Calculated properties

## C₆H₆(ad) → cyclo-CCHCHCHCHCH(ad) + H(ad) on iridium (100)
harmonic transition-state theory on RPBE//rev-vdW-DF2 results
log10 of the forward rate constant in s⁻¹ (200 °C): -0.8
log10 of the forward rate constant in s⁻¹ (300 °C): 1.6
log10 of the forward rate constant in s⁻¹ (400 °C): 3.3
log10 of the backward rate constant in s⁻¹ (300 °C, per site at unit coverages): 6.8
log10 of the reaction probability per collision from the gas (300 °C): -3.5